DFT results

r2SCAN+rVV10 predicts that Au₂WTe₄ in I4̄2m, tetragonal has a computed band gap Eg of 0.39 eV.
DFT-HSE06 gives Na₅ScHf₂S₈ in C2/m, monoclinic a computed band gap Eg of 2.09 eV.
r2SCAN+rVV10 gives BiHg₃Se₄Br in P6₃mc, hexagonal a computed band gap Eg of 1.42 eV.
DFT-HSE06 predicts that AuInTe₂ in I4̄2d, tetragonal (remark: without spin-orbit coupling) has a computed band gap Eg of 0.05 eV.
GW (G0W0@HSE06) gives CsAsTe in I-4 (start: HSE06) a computed band gap Eg of 2.79 eV.
r2SCAN+U predicts that t-LiMnO₂ has a computed band gap Eg of 1.91 eV.
DFT-HSE06 predicts that CrGeV₂O₆ in R3, rhombohedral has a computed band gap Eg of 1.61 eV.
DFT-HSE06 predicts that Ag2GeMo2S3 in Pm has a computed band gap Eg of 0.00 eV.
DFT-HSE06 gives AgSbO₂(OH)₂ in P2₁/c, monoclinic a computed band gap Eg of 2.36 eV.
r2SCAN+rVV10 gives Bi₃InTe₆ in P2₁/c, monoclinic (no spin) a computed band gap Eg of 0.68 eV.
DFT-r2SCAN gives YTi₄N₅ in C2/m, monoclinic a computed band gap Eg of 0.00 eV.
DFT-r2SCAN gives Y₂ZnGeO₆ in I4₁/a, tetragonal a computed band gap Eg of 3.03 eV.
r2SCAN+U predicts that AlMo₂(BO₃)₃ in C2/c, monoclinic has a computed band gap Eg of 3.91 eV.
Experiment gives MgSiO3 (enstatite, Pbca) a band gap of 8.8 eV (300 K, normal-incidence specular reflectance). DD-RSH-CAM gives MgSiO₃ in Fmmm, orthorhombic a computed band gap Eg of 9.56 eV.
DFT-HSE06 gives VSb₂O₄ in P4₂/mbc, tetragonal a computed band gap Eg of 0.00 eV.
DFT-HSE06 gives Ca₂SnI₃ in P3̄m1, trigonal a computed band gap Eg of 1.25 eV.
DFT-HSE06 predicts that FrAu in Pm3̄m, cubic has a computed band gap Eg of 1.10 eV.
r2SCAN+U gives Cr2GeO6 in P42/mnm a computed band gap Eg of 0.00 eV.
DFT-r2SCAN predicts that AuTaO₄ in C2/c, monoclinic has a computed band gap Eg of 1.41 eV.
DFT-r2SCAN gives Fe₂Ti₃N₃ in I4/mmm, tetragonal a computed band gap Eg of 0.00 eV.
DFT-HSE06 predicts that Sr₂MoO₄ in I4/mmm, tetragonal has a computed band gap Eg of 1.27 eV.
r2SCAN+U+rVV10 predicts that Ni₃SnO₅ in C2, monoclinic has a computed band gap Eg of 2.29 eV.
DFT-r2SCAN predicts that CoZr₃S₆ in Cm, monoclinic has a computed band gap Eg of 0.00 eV.
r2SCAN+U gives Cu₃MgSi₄O₁₂ in P1̄, triclinic a computed band gap Eg of 2.10 eV.